Calculations on AlNbO$_{4}$ (aluminium niobate) (Cmc2$_{1}$) with PBE0 yield a computed band gap of 5.3 eV.

Calculations on a (001)-oriented surface of CrB (chromium monoboride) (Cmcm) (15.9 Å film) with CHGNet 0.3.0 (machine-learned potential) yield a surface energy of 2.2 J/m².

With PBEsol, we obtain for a HfVB$_{2}$(110) slab (Pmn2$_{1}$) (8.2 Å film) a surface energy of 3.4 J/m².

With HSE06, we obtain for an As dopant on a Te site in a sheet of GaTe (gallium(II) telluride) (1 in 18) (remark: doubtful) an ionization potential of 5.5 eV.

Calculations on a Sr$_{3}$CrN$_{3}$(0001) slab (P6$_{3}$/m) (5.3 Å film) with PBEsol (remark: doubtful) yield an ionization potential of 2.4 eV.

With PET-MAD-S 1.6 (machine-learned potential), we obtain for an AgAl$_{6}$(11$\bar{2}$0) slab (R$\bar{3}$) (11.3 Å film) a surface energy of 1.1 J/m².

With MACE-MPA-0 (machine-learned potential), we obtain for a rutile iridium dioxide(110) slab (6.3 Å film) a surface energy of 1.2 J/m².

Calculations on a HfSnO$_{4}$(010) slab (P2$_{1}$/m) (6.9 Å film) with PBEsol yield an electron affinity of 4.1 eV.

Calculations on a Sb dopant on a Sn site (site 2 of 2) in Ag$_{5}$CuSn$_{2}$ (Pm) (1 in 8) with r2SCAN yield a density of states within about 0.4 eV of the Fermi level of 0.257 states/eV per atom.

Calculations on CdI2-type titanium ditelluride with vdW-DF-C09 yield a density of states within about 0.2 eV of the Fermi level of 0.457 states/eV per atom and a mean Fermi velocity of 4.551 10⁵ m/s.

With LDA (VWN), we obtain for CaSiTe$_{3}$ (R3m) a computed band gap of 0.0 eV.

With PBEsol, we obtain for Os$_{4}$GeSn$_{3}$ (R3) an energy of formation of 0.4 eV per atom.